Computed values

Task: estimate the HSE06 result for C15 Mo$_2$Hf (geometry optimized at the r²SCAN level).
Answer: ρ₀ × λ, isotropic constant electron mean free path 12.9 ×10⁻¹⁶ Ω m²

Task: estimate the RPBE//r2SCAN+rVV10 result for the reaction MeSH → CH3S* + H* (by C-H scission; MeSH = methanethiol) on clean Ru(0001) surface (1.01 nm² supercell) (remark: not checked against measurements).
Answer: adsorbed-product state energy with respect to the isolated reactants (with annealing of the surface) -0.70 eV

Task: estimate the PBEsol (partly with r2SCAN force constants) + T-matrix and Boltzmann transport result for Pd on C's site in C [Fd-3m] (charge +2, no free-carrier scattering, 1e20 defects/cm³) (remark: the same calculation in r2SCAN missed its lab check on dopants that give free carriers; from a small supercell, whose images affect the defect strongly).
Answer: lattice thermal conductivity κ$_L$ at 200 K 716 W/mK, lattice thermal conductivity κ$_L$ at 400 K 491 W/mK and lattice thermal conductivity κ$_L$ at 600 K 426 W/mK

Q: What does r2SCAN on r2SCAN+rVV10 geometries give for a C atom (bonded to 3 H and N; C-N 1.46 Å) of intact adsorbed Mo(NMe2)4 on a-Al$_2$O$_3$ functionalized with OH at 7.2 groups/nm² (adsorbate coverage of 0.90 per nm²) (remark: one small patch, and a learned potential made the glass; the surface is metastable, as it has a lower form; at best metastable, as a reacted form is lower)?
A: The Bader charge on C in the ground state is 0.28 e, the atoms-in-molecules (AIM) charge on C with the core vacancy present and its charge counted is -0.81 e and the Bader electron gain ΔN of the adsorbate in response to core ionization (overestimates the transferred charge) is 0.08.

Q: What does r2SCAN give for an O atom (neighbours Ga at 1.90 Å (which has 4 O), In at 2.08 Å (5 O), In at 2.09 Å (4 O); 3.0 Å from the defect) at an O vacancy (charge +1; the missing O was bonded to 1 In and 2 Ga; nearest metals In at 1.7 Å, Ga at 1.8 Å, Ga at 2.3 Å, Ga at 3.2 Å and Ga at 3.6 Å) in underdense amorphous InGaZnO$_4$ of density 4.75 g/cm³ (remark: a learned potential made the glass; this form is never the stable one in HSE06)?
A: The atomic s spin population ρ$_s$ in the PAW sphere is 0.010 electrons and the n$_p$↑ − n$_p$↓ within the atomic PAW sphere is 0.048 electrons.

Task: estimate the transition-state theory on HSE06-D3(BJ)//r2SCAN+rVV10 result for tricarbonyl(trimethylenemethane)ruthenium adsorbed on a full inhibitor layer of acetylacetone (enol) (bound by Hacac + OH* → C5H7O2* + H2O; 2.8 per nm²), less one molecule per cell, on wurtzite CoO(0001) with 5.7 bridging OH per nm² (a model of cobalt's native oxide) (1.40 nm² cell, gas at 10 Pa) (remark: not checked against measurements; with estimated vibrations).
Answer: log₁₀ of the equilibrium fractional surface coverage of the undissociated molecule at 250 °C, reactions excluded -8.1

Q: What does PBEsol on rescaled r2SCAN geometries give for a free-standing 0.78 nm diameter [110] nanowire of RuSi [No. 221] (wire stoichiometry Ru$_8$Si$_8$, 16 atoms in the 1D unit cell)?
A: The maximum magnetic moment per atomic site is 0.17 Bohr magnetons, the minimum local magnetic moment (negative if antiparallel to the largest) is -0.01 Bohr magnetons and the summed site magnetic moments Σm_i per 16-atom cell is 0.92 Bohr magnetons.

Task: estimate the HSE06-D3(BJ)//r2SCAN+rVV10 result for the etch step (*CH2)(*O)2SiF + HF(g) + H2O(g) → (*CH2)(*O)SiF2 + *OH + H2O(g) (HF breaking the Si-O back bond, with H2O as the proton's relay; CH2 in place of one of the site's O neighbours) on SiO$_2$(101) surface in the α-cristobalite phase with a silanol number of 4.9 OH/nm² (single silanols) (1.63 nm² surface cell) (remark: r2SCAN+rVV10 missed its lab check on barriers; a better way to the gas may need less).
Answer: overall E$_a$ (max. rise from any state to a later one, incl. desorption) 1.54 eV

Q: What does r2SCAN+rVV10 on rescaled rev-vdW-DF2 geometries give for Ti_Al in the surface plane of γ-TiAl(110) (Al termination) (Miller indices in the 4-atom cell setting) (remark: the same calculation in rev-vdW-DF2 missed its lab check on pure metals; the slab may have a lower magnetic state)?
A: The substitution energy E$_{sub}$ (Ti on the Al site, elemental solid reference states) is 1.10 eV and the E$_{seg}$ (vs. equivalent site 5.5 Å deep, negative when this site is preferred) is -0.01 eV.

Task: estimate the DD-PBE0 on HSE06 geometries result for a Ru-on-Hf substitution in monoclinic HfO$_2$ [No. 14] (charge -1, spin 1/2, about C1 symmetry, nucleus: Hf with 7 O at 2.04 to 2.25 Å, 3.32 Å from the atom with the most spin) (remark: hardly checked against measurements for such a metal; the isotropic part lacks core polarization).
Answer: Hf-177 isotropic HFCC 10.7 MHz and ¹⁷⁷Hf dipolar HFC A$_{dip}$ (A∥ = A$_{iso}$ + 2A_dip) 0.59 MHz

Task: estimate the HSE06 ΔSCF result for a Ga atom (bonded to 3 O at 1.82 to 1.84 Å and 1 N at 1.86 Å; bonded to the added N; 6.8 Å into the amorphous InGa3Zn2O8 from the interface) at an O vacancy with added N (charge -1; 6.2 Å into the amorphous InGa3Zn2O8 from the interface) in a stack of amorphous InGa$_3$Zn$_2$O$_8$ with an amorphous HfO$_2$ overlayer (remark: atoms' shifts narrowly missed their lab check; one small model of the interface; includes a wider rearrangement of the stack).
Answer: defect-induced shift in the Ga 2p binding energy of the same atom -0.88 eV

Task: estimate the harmonic transition-state theory on rev-vdW-DF2 result for the reaction MoCp(CO)2(NO)* → Mo(CO)2(NO)* + (Cp)* on Mo(110) precovered with 11.4 H per nm² (surface cell area 1.75 nm²) (remark: this method missed its lab check on clean surfaces' barriers; DFT didn't follow the whole path; may be too fast, as any rise to the separated fragments isn't counted).
Answer: log10 of the reactive sticking coefficient at 300 °C, neglecting site blocking by the layer 0.0

Task: estimate the optB88-vdW//rev-vdW-DF2 result for adsorbed W(CH$_3$)$_5$ on W(110) (remark: the same calculation in rev-vdW-DF2 missed its lab check; some starts fell apart, so it may be short-lived).
Answer: reaction energy of formation from solid tungsten, gaseous CH$_4$ and gaseous H$_2$ 2.51 eV

Q: What does HSE06 give for ZrO$_2$:Sc (Pca2₁, 6.25% cation-site substitution, 1.56% of O sites vacant for charge balance) (fully relaxed (zero stress), one Zr$_{30}$Sc$_2$O$_{63}$ SQS realization, single ferroelectric domain, Voigt axes 1 ∥ long lattice vector and 3 ∥ P counted from fluorite) (remark: not checked against measurements)?
A: The stiffness coefficient C44 is 83 GPa, the stiffness coefficient C55 is 75 GPa and the stiffness coefficient C66 is 111 GPa.

Q: What does PBE0-D3(BJ)//ωB97X-D3(BJ) give for the protonolysis reaction SiH$_2$Cl$_2$(g) + H$_2$O$_2$(g) → SiHCl$_2$OOH(g) + H$_2$(g) (remark: the same calculation in ωB97M-V missed its lab check on activation energies)?
A: The H(TS) − H(separated reactants) at 298 K on the singlet (S = 0) surface is 117.8 kJ mol⁻¹.

Task: estimate the r2SCAN+rVV10 result for C$_2$H$_4$ on a fluorinated β-Ga$_2$O$_3$(010) slab with 2.9 terminal and 8.7 bridging F per square nanometre (non-dissociative adsorption, θ = 0.73 nm⁻²) (remark: the surface is metastable, as it has a lower form; a bond of the surface opens).
Answer: surface deformation energy 1.22 eV, ΔE$_{def}$ of the adsorbate 0.05 eV, interaction energy of the deformed adsorbate and surface -2.11 eV, nonlocal dispersion contribution to the adsorption energy -0.22 eV, adsorption ΔZPE 0.09 eV and highest harmonic ν̃ of the adsorbate 3213 cm^-1